Computed values

formula, space group, theory, result
Y7MnIn8Te16, #166, HSEsol, mass density 5.91 g cm⁻³; decomposition energy ΔE_d (compound minus competing phases) 39 meV/atom
K2MoF5, #15, r2SCAN+rVV10, modulus of rigidity 13 GPa; Young's modulus 36 GPa